DFT results

Formula & Case & Theory & Remark & Gibbs energy barrier at 25 °C (largest rise from the reactants or any minimum reached first) [kJ/mol] & Log10 of the Eyring rate per bond in s⁻¹ (25 °C, 1 mol/L of etchant) \\
\hline
oxidation of the Si–H bond in the silicon cluster model SiH(SiH3)(OH)–H by HO2⁻ in aqueous solution & 1 M etchant, +3 explicit H2O, multi-step oxidation & ωB97M-V/C-PCM//B3LYP-D4 & this method missed its lab check; probably too high, as this functional overestimates saddles with a long O-O bond & 59.8 & 2.3 \\